Q: What does DFT (r2SCAN) give for Ag₃AsCa₃P₂ [P-62m] (P-62m ordering, 44% unlike pairs)?
A: The relative energy taking the P-62m atomic ordering with 67% unlike-species pairs as zero is 4.020 meV/atom.